Simulation summary

1. tetragonal SiS2 (I-42d), (110) surface, 9.7 Å film: GGA-PBE (remark: doubtful: it includes the strain energy of another functional's geometry) surface energy 0.59 J/m2
2. GaInB2Sb4 (Cm): PET-MAD-S 1.6 (machine-learned potential) K0 62 GPa
3. IrCuAl2 (Pmmm), neutral Ir vacancy, under -3% of biaxial strain in the (100) plane, 32-atom cell, from the pure elements: PET-OMAD-S (machine-learned potential) ΔEf 1.31 eV
4. CrSiTe3 (R-3), sheet, 1 layer: GGA-PBE EA 4.43 eV